DFT results

[PBEsol with a finer k-mesh on r2SCAN+rVV10 geometries] a shorted capacitor of monoclinic (P21/c) Hf0.5Zr0.5O2 (001) between Pt(110) electrodes, 8 cation planes thick, ordered alloy, clamped to the polar phase's lattice, twofold axis a along the polar phase's long axis, fcc Pt strained to fit the film, abrupt single-domain model (remark: the same calculation in HSE06 missed its lab check; the electrode is strained by up to 5.7%; an electrode reconstructed): electron barrier height averaged over both interfaces = 1.67 eV, (Φ_p,top + Φ_p,bottom)/2 = 2.12 eV
[r2SCAN+rVV10] short-circuited TiN(111)/Hf0.5Zr0.5O2(001)/TiN(111) capacitor with a polar Pca2_1 film and Ti-terminated electrodes, 8 cation planes thick, ordered alloy, rock-salt TiN strained to fit the film, single domain, polarization counted from cubic fluorite, with Ge in place of all the outermost cations at its top interface, polarized away from the top interface (remark: the same calculation in HSE06 missed its lab check; an interface reacted; the film became distorted at an interface): electron barrier height for polarization directed away from the interface = 2.36 eV, electron Schottky barrier height with polarization pointing toward the interface = 0.49 eV, hole Schottky barrier height with polarization pointing away from the interface = 2.28 eV, p-type Schottky barrier with polarisation pointing towards the interface = 4.15 eV
[RPBE on r2SCAN+rVV10 geometries] a shorted capacitor of polar (Pca21) Hf0.5Zr0.5O2 (111) between Ir(111) electrodes, 10 cation planes thick, ordered alloy, fcc Ir strained to fit the film, abrupt single-domain model, polarization counted from cubic fluorite (remark: the same calculation in HSE06 missed its lab check): electron barrier height for polarization directed away from the interface = 1.92 eV, electron Schottky barrier height with polarization pointing toward the interface = 2.06 eV, hole Schottky barrier height with polarization pointing away from the interface = 2.20 eV, p-type Schottky barrier with polarisation pointing towards the interface = 2.06 eV
[PBEsol on r2SCAN+rVV10 geometries] a shorted capacitor of polar (Pca21) HfO2 (001) between Mo(110) electrodes, 8 cation planes thick, bcc Mo strained to fit the film, abrupt single-domain model, polarization counted from cubic fluorite, with 1/2 O added for each outermost cation at its top interface, polarized away from the top interface (remark: the same calculation in HSE06 missed its lab check): electron barrier height for polarization directed away from the interface = 1.50 eV, electron Schottky barrier height with polarization pointing toward the interface = 2.10 eV, hole Schottky barrier height with polarization pointing away from the interface = 2.91 eV, p-type Schottky barrier with polarisation pointing towards the interface = 2.31 eV